Computed values

Sr3Ir4Sn4 intermetallic (I-43m) by PBEsol+SOC -> median phonon energy weighted by contribution to the resistivity at 77 K 10 meV
Mg2Si (Pnma) by DFT (r2SCAN) -> median phonon energy weighted by contribution to the resistivity at 77 K 14 meV
Zr3RhIrIn3 intermetallic (P-6) by PBEsol+SOC -> median phonon energy weighted by contribution to the resistivity at 77 K 12 meV
tantalum monoxide (TaO) (Pm-3m) by PBEsol+SOC -> median phonon energy weighted by contribution to the resistivity at 77 K 16 meV
BaRuIrGe2 (barium ruthenium iridium germanide) (I-4m2) by PBEsol+SOC -> median phonon energy weighted by contribution to the resistivity at 77 K 10 meV
YZn12 intermetallic (I4/mmm) by DFT (r2SCAN) -> median phonon energy weighted by contribution to the resistivity at 77 K 11 meV
HfAuGa intermetallic (P-6m2) by DFT (r2SCAN) -> median phonon energy weighted by contribution to the resistivity at 77 K 10 meV
Ta5Al3C (P63/mcm) by PBEsol+SOC -> median phonon energy weighted by contribution to the resistivity at 77 K 13 meV
HfZr2N3 (hafnium zirconium nitride) (P-3m1) by PBEsol+SOC -> median phonon energy weighted by contribution to the resistivity at 77 K 21 meV
Ca4Ir7Sb6 (calcium iridium antimonide) (Im-3m) by PBEsol+SOC -> median phonon energy weighted by contribution to the resistivity at 77 K 12 meV
Y2Pd4P3 (yttrium palladium phosphide) (I-4m2) by DFT (r2SCAN) -> median phonon energy weighted by contribution to the resistivity at 77 K 5.4 meV
Ti2V3C4 (C2/m) by DFT (r2SCAN) -> median phonon energy weighted by contribution to the resistivity at 77 K 26 meV